DFT results

compound & symmetry & system & method & remark & result \\
\hline
Gd$_2$TaSnC$_2$ & #194 & - & r²SCAN & - & formation energy -0.61 eV per atom \\
Ce$_2$IrAg & #11 & - & r²SCAN & the magnetic order is undecided & largest atomic moment 0.92 μB; magnetisation 0.23 T; size of the spin polarisation at Fermi level 57 %; lead of parallel spins over the best other order 1 meV per magnetic atom \\
CuFeS2 & Pna21 & (100) surface, slab: large & the study of adsorption in HSE06+D4 (starting from r²SCAN's structures) & - & adsorption energy of NH3 by HSE06+D4 -1.50 eV \\
InTh$_3$Te$_2$ & #63 & - & r²SCAN+rVV10 & - & net magnetic moment 0.00 μB per atom \\